DFT results

compound & space group & functional & result \\
\hline
zinc-blende SiGe & - & PW91 & arithmetic mean of the Voigt and Reuss shear moduli 55.04 GPa; E$_{VRH}$ 131.7 GPa; elastic stiffness c11 127.6 GPa; elastic stiffness c12 44.60 GPa; elastic stiffness c44 66.50 GPa \\
Pb2Sn3C5 & C2 & MACE-MPA-0 (machine-learned potential) & arithmetic mean of the Voigt and Reuss shear moduli 39.40 GPa; E$_{VRH}$ 101.8 GPa \\